DFT results

ordered Ta0.5Nb0.5As [Imm2], -1.2% (001) biaxial strain by HSE06 => V/N 16.9 Å3/atom